First-principles data

Formula	Symmetry	Theory	Remark	Energy of mixing from ScOCl and VOCl in the Pmmn structure [meV/atom]
Sc3VO4Cl4	Fmm2	HSE12	doubtful: it includes the strain energy of another functional's geometry	8.129